DFT results

Crystal & Space group & Theory & Magnetic moment per atom [μ_B/atom] \\
\hline
Bi8Se & P-3m1 & r²SCAN+D4 & 0.00 \\
AlSi$_2$B$_4$O$_5$N$_4$(OH) & P-1, no. 2 & HSEsol & 0.00 \\
Ir3Pt5P3 & Pmmm & DFT-r2SCAN & 0.00 \\
K$_3$GeTe$_3$ & C2/c, no. 15 & r²SCAN+rVV10 & 0.00 \\
GaCrMoO6 & P42nm & r²SCAN+U & 0.00 \\
Ta2Te & P4/nmm & DFT-PBEsol & 0.00 \\
Li$_3$Mg$_2$NbO$_6$ & C2/m, no. 12 & DFT-HSE06 & 0.00 \\
RbZr$_3$Te$_2$ & P4/nmm, no. 129 & rev-vdW-DF2 & 0.00 \\